| Crystal | Symmetry | Method | Remark | Elastic constant C44 [GPa] | Largest spin moment on one atom [μB] | Poisson's ratio (Hill average) |
|---|---|---|---|---|---|---|
| Ni4MnGe3 | #229 | PBEsol | not the ground state | 73.22 | 3.337 | 0.401 |